Computed values

LuPt3B (P4mm, no. 99)
functional: PBEsol
lowest ω_opt(Γ) (< 0 if imaginary): 65.33 cm^-1

ordered Cd0.75Zn0.25S0.75Te0.25 (P3m1, no. 156)
functional: HSE06
calculated band gap E_g: 0.6 eV

SrPtZn (P63/mmc, no. 194)
functional: PBEsol
c44: 30.99 GPa
polarization-averaged intraband plasma energy: 5.000 eV
basal-plane Drude plasma energy ħω_p: 5.429 eV
intraband plasma energy for polarisation parallel to the c axis: 4.008 eV
direction-averaged ρλ: 16.17 10⁻¹⁶ Ω m²
ρλ figure of merit for basal-plane transport: 14.03 10⁻¹⁶ Ω m²

Cs2AcLaSe4 (P2/m)
functional: r2SCAN
mean atomic volume: 38 Å³ per atom

Zr8Pt2CuNi (I4/mmm)
functional: HISS
density of electronic states g(E) within roughly 0.4 eV on either side of the Fermi level: 0.515 states/eV per atom
energy relative to the composition-weighted average of Zr4PtCu and Zr4PtNi in their P4/mmm forms: 7.511 meV/atom

ScNbO4 (Cmc21)
functional: PBEsol
remark: without LO-TO splitting
highest optical phonon frequency at Γ: 941 cm^-1

LaPtGa3 (I4mm)
functional: r2SCAN
ΔH_f: -0.9 eV atom⁻¹

beta-GaS
functional: LDA
lowest ω_opt(Γ) (< 0 if imaginary): 24.79 cm^-1